ZnSrOTe (P6₃mc), ε_biax = -1.5% in the (101̄0) plane
functional: MACE-MPA-0 (machine-learned potential)
E(ε) − E(0): 2.676 meV/atom
average in-plane stress (σxx + σyy)/2 (tensile > 0): -1.221 GPa